Simulation summary

- SrCa(CO3)2 in Pmc21: diffusion Monte Carlo on cohesion (with LDA's fixed nodes, against r2SCAN) diffusion Monte Carlo correction to the cohesive energy -0.09 eV per atom
- BaGe6N8 in Imm2: r2SCAN formation enthalpy -0.36 eV per atom
- yttrium scandium oxide (YScO3) in Ibca: G0W0@r2SCAN (with r2SCAN's spin-orbit coupling added) calculated lowest direct G₀W₀ quasiparticle gap including SOC 6.26 eV, lowest direct bandgap relative to the fundamental bandgap (one-shot GW with spin-orbit interaction) 0.03 eV
- lanthanum gold oxide (LaAuO2) in P63/mmc, gap: HSE06: the Bethe-Salpeter equation (on r2SCAN's bands) lowest singlet exciton binding energy from the Bethe–Salpeter equation 0.401 eV, splitting between the lowest singlet and the first non-dark singlet 73 meV